r2SCAN predicts that TiCu3Al8 (C222) has a distance from Ti to its farthest first-shell neighbor of 2.635 Å.